Simulation summary

PBEsol gives orthorhombic Sn2Ge3Si3 (Cmm2, orthorhombic) (remark: without LO-TO splitting) a highest zone-center phonon of 425 cm⁻¹.